At the detailed balance with unit sticking on rev-vdW-DF2 level, AlCl2I adsorbed on Al-terminated NiAl(100) (remark: this method missed its lab check on binding energies; some starts fell apart, so it may be short-lived) shows a log10 of the thermal desorption rate constant k_des in s⁻¹ at 200 °C of -13.1, a log10 of the thermal desorption rate constant k_des in s⁻¹ at 300 °C of -7.9 and a log10 of the thermal desorption rate constant k_des in s⁻¹ at 400 °C of -4.3. According to detailed balance with unit sticking on rev-vdW-DF2, CHCCHCO* on Al/Ru-terminated RuAl(110) (remark: this method missed its lab check on binding energies) has a log10 of the thermal desorption rate constant k_des in s⁻¹ at 200 °C of -25.6, a log10 of the thermal desorption rate constant k_des in s⁻¹ at 300 °C of -17.7 and a log10 of the thermal desorption rate constant k_des in s⁻¹ at 400 °C of -12.1.